Within r2SCAN+rVV10, C3H16Cd2N2O14S3 (P-1) is found to have a bulk/shear modulus ratio of 2.09, a longitudinal sound velocity of 4.20 km s⁻¹, a transverse sound velocity of 2.27 km s⁻¹, an average speed of sound of 2.53 km s⁻¹, a Debye temp. of 362 K and a glass limit of κ_lat of 1.1 W m-1 K-1.